DFT results

At the PBEsol level, MnFePd3Co3 [P2/m] (+1.5% biaxial strain in the (010) plane) shows an a-axis lattice constant of 5.306 Å, a unit-cell edge length b of 3.602 Å, a lattice parameter c of 5.329 Å, a mass density of 9.895 g/cc, an average nearest-neighbor distance of 2.573 Å and a shortest Fe nearest-neighbour distance of 2.588 Å.
According to MACE-MPA-0+D3(BJ) (machine-learned potential), HgO6Y2Zr [P21/c] has a ΔHf of -2.96 eV per atom.